Calculated properties

formula & case & functional & remark & passivation reaction energy (negative if exothermic) exchanging atoms with black P and Si (Fermi level at mid-gap of Si) [eV] \\
\hline
Si dangling bond (backed by three Si) with P in place of the Si near the interface of nitrided SiO2 on Si(001) & 1.4 Å deep in Si, measured from interface 1 & r2SCAN & one site in one model; not checked against measurements & -1.44 \\